Computed values

- tetragonal ordered SnSe0.2Te0.8 in I4/mmm: DFT (PBEsol) energy of formation -0.31 eV per atom
- monoclinic ordered W0.25Mo0.75SeTe in Pm: rev-vdW-DF2 energy of formation -0.41 eV per atom
- trigonal vanadium tin selenide VSn2Se6 in P-3m1: PET-OMat-S (machine-learned potential) (remark: doubtful: it includes the strain energy of another functional's geometry) energy of formation -0.37 eV per atom
- cubic strontium lead titanium oxide Sr2PbTiO6 in Fm-3m: r2SCAN meta-GGA energy of formation -2.66 eV per atom
- orthorhombic NaO3Sb in Cmcm: r2SCAN meta-GGA energy of formation -1.80 eV per atom
- SmLa in R-3m: SevenNet-0 (machine-learned potential) energy of formation 0.01 eV per atom
- In5P2As2Sb in R3m: DFT (PBE) energy of formation -0.18 eV per atom
- rhombohedral ordered Ge0.2Si0.8 in R-3m: DFT-LDA energy of formation 0.01 eV per atom
- orthorhombic iridium nickel silicide IrNi3Si4 in Pmc21: DFT (PBEsol) (remark: doubtful: it includes the strain energy of another functional's geometry) energy of formation -0.58 eV per atom
- trigonal ordered CdS0.5Te0.375Se0.125 in P3m1: DFT (PBE) energy of formation -0.53 eV per atom
- rhombohedral ytterbium lead selenide YbPbSe2 in R-3m: DFT (PBEsol) (remark: doubtful) energy of formation -1.32 eV per atom
- rock salt SnTe in Fm-3m: optB88-vdW energy of formation -0.31 eV per atom [lab value: formation enthalpy -61.9 kJ/mol (298.15 K)]
- monoclinic ordered HfS1.25Se0.75 in Cm: MACE-MPA-0 (machine-learned potential) energy of formation -1.48 eV per atom
- Y2Sc4InN7 in R3m: PET-OMat-S (machine-learned potential) energy of formation -1.56 eV per atom
- Sn3Ge3N8 in C2: DFT (PBE) energy of formation 0.23 eV per atom
- Nb2WMoS8 in Pmm2: DFT-LDA (remark: doubtful: it includes the strain energy of another functional's geometry) energy of formation -1.14 eV per atom
- NbWCo4 in F-43m: AM05 (remark: doubtful: it includes the strain energy of another functional's geometry) energy of formation -0.13 eV per atom
- orthorhombic rubidium nickel telluride Rb2NiTe2 in Immm: MACE-MPA-0 (machine-learned potential) energy of formation -0.67 eV per atom
- rhombohedral Pd-In-Sn compound Pd5InSn in R3m: DFT (PBE) energy of formation -0.36 eV per atom
- rhombohedral BrKLaN in R3m: r2SCAN+D4 (remark: doubtful: it includes the strain energy of another functional's geometry) energy of formation -1.66 eV per atom
- tantalum nickel oxide Ta2NiO5, nanosheet: r2SCAN meta-GGA energy of formation -2.34 eV per atom
- tetragonal cobalt nickel silicide CoNiSi4 in P4/nmm: WC (remark: doubtful: it includes the strain energy of another functional's geometry) energy of formation -0.51 eV per atom
- orthorhombic ordered Zr0.5Ti0.5H in Pmmm: LAK (remark: doubtful: it includes the strain energy of another functional's geometry) energy of formation -0.40 eV per atom
- hexagonal hafnium ruthenium nitride HfRuN2 in P-6m2: PET-OMAD-S (machine-learned potential) energy of formation -0.34 eV per atom
- monoclinic potassium chromium oxide K2Cr6O13 in C2/m: PBE+U energy of formation -2.00 eV per atom
- tetragonal tin vanadium germanide SnVGe2 in P-4m2: DFT (PBEsol) energy of formation 0.56 eV per atom
- monoclinic ordered Ta0.5Nb0.5As0.25P0.75 in C2: DFT (PBE) (remark: doubtful: it includes the strain energy of another functional's geometry) energy of formation -0.89 eV per atom
- rhombohedral As2In4NP in R3m: r2SCAN meta-GGA energy of formation -0.14 eV per atom
- orthorhombic La-Co-In-Ga compound LaCoInGa in Cmmm: DFT (PBEsol) energy of formation -0.38 eV per atom
- hexagonal tantalum vanadium nitride TaVN2 in P-6m2: DFT (PBE) energy of formation -1.12 eV per atom
- Ga2PAs in Pmn21: r2SCAN meta-GGA energy of formation -0.48 eV per atom
- WRuIr2O8 in Cmmm: DFT (PBE) energy of formation -1.18 eV per atom